Task: estimate the DFT-PBE result for RuIr (No. 187).
Answer: heat of formation -0.03 eV per atom

Task: estimate the PET-OMat-S (machine-learned potential) result for Nb2HfSi6 (No. 21).
Answer: heat of formation -0.51 eV per atom

Q: What does DFT-PBEsol give for MnAl2B6 (No. 12)?
A: The heat of formation is -0.11 eV per atom.

Q: What does DFT (LDA) give for YVCu2Si4 (No. 99) (remark: doubtful: it includes the strain energy of another functional's geometry)?
A: The heat of formation is -0.40 eV per atom.

Task: estimate the DFT-PBEsol result for SnPb3 (No. 225).
Answer: heat of formation 0.03 eV per atom

Task: estimate the DFT-PBE result for Ho2Mn3Pd3 (No. 194).
Answer: heat of formation -0.27 eV per atom

Q: What does DFT (LDA) give for CuAuSn8 (No. 21)?
A: The heat of formation is -0.06 eV per atom.

Q: What does WC give for Zr2TaN3 (No. 164)?
A: The heat of formation is -1.88 eV per atom.

Task: estimate the AM05 result for Zr2WC3 (I4/mmm) (remark: doubtful: it includes the strain energy of another functional's geometry).
Answer: heat of formation -0.51 eV per atom

Q: What does DFT-PBEsol give for SnGe3 (Cm)?
A: The heat of formation is 0.04 eV per atom.

Q: What does PBE+D3(BJ) give for Ta2Se3Te (P3m1)?
A: The heat of formation is -0.67 eV per atom.

Q: What does DFT (r2SCAN) give for TaSiC2 (No. 115) (remark: doubtful: it includes the strain energy of another functional's geometry)?
A: The heat of formation is 0.11 eV per atom.

Q: What does DFT-PBEsol give for Pt2Ni2SiGe3 (Pm)?
A: The heat of formation is -0.50 eV per atom.

Q: What does SevenNet-l3i5 (machine-learned potential) give for Ag2In (No. 194)?
A: The heat of formation is -0.01 eV per atom.

Q: What does MACE-MPA-0 (machine-learned potential) give for Nb2CP (No. 194)?
A: The heat of formation is -0.80 eV per atom.

Q: What does DFT-PBE give for Mn6GaSn (No. 187) (remark: not the ground state)?
A: The heat of formation is 0.09 eV per atom.

Task: estimate the DFT-PBE result for TiV2NbSi8 (No. 25).
Answer: heat of formation -0.38 eV per atom

Q: What does DFT (LDA) give for double perovskite Ba2FeMoO6 (No. 225) (remark: doubtful: it includes the strain energy of another functional's geometry)?
A: The heat of formation is -2.78 eV per atom.

Task: estimate the r2SCAN+rVV10 result for TaPtS2Se2 (No. 12) (remark: doubtful: it includes the strain energy of another functional's geometry).
Answer: heat of formation -0.63 eV per atom

Q: What does DFT (r2SCAN) give for AgGa2 (No. 123) (remark: doubtful: it includes the strain energy of another functional's geometry)?
A: The heat of formation is 0.05 eV per atom.

Q: What does PBE+D3(BJ) give for ordered VS0.5Se1.5 (No. 156)?
A: The heat of formation is -0.77 eV per atom.

Task: estimate the PBE+D3(BJ) result for In2GaP2As (No. 156).
Answer: heat of formation -0.23 eV per atom

Task: estimate the DFT-PBE result for PdNi2 (Immm) (spins ferromagnetic).
Answer: heat of formation 0.04 eV per atom

Task: estimate the DFT-PBEsol result for ordered Mg0.4Cd0.6O (No. 44).
Answer: heat of formation -1.67 eV per atom

Task: estimate the DFT (LDA) result for Au6SnSb (No. 25) (remark: doubtful: it includes the strain energy of another functional's geometry).
Answer: heat of formation 0.02 eV per atom

Q: What does DFT-PBEsol give for ilmenite-type ZnTiO3 (R-3)?
A: The heat of formation is -2.49 eV per atom.
Experiment gives it a formation enthalpy of -309.1 kcal/mol (298 K).

Q: What does DFT-PBEsol give for Ti2IrPtSi4 (No. 6)?
A: The heat of formation is -0.59 eV per atom.

Task: estimate the PET-OMAD-S (machine-learned potential) result for MgCdZnS3 (No. 156).
Answer: heat of formation -0.94 eV per atom

Task: estimate the PET-OMat-S (machine-learned potential) result for ordered Hg0.5Cd0.5Se0.5Te0.5 (No. 25).
Answer: heat of formation -0.35 eV per atom

Q: What does PET-OMAD-S+D3(BJ) (machine-learned potential) give for SrSbSe3 (No. 148)?
A: The heat of formation is -0.73 eV per atom.

Task: estimate the revPBE result for 4H-ZnS (No. 186) (initial space group P63mc, form 2) (remark: doubtful: it includes the strain energy of another functional's geometry).
Answer: heat of formation -0.77 eV per atom
When ZnS (sphalerite, F-43m) is measured, the formation enthalpy is -205.98 kJ/mol (298.15 K).

Q: What does DFT (LDA) give for GaAlPN (Pmm2)?
A: The heat of formation is -0.70 eV per atom.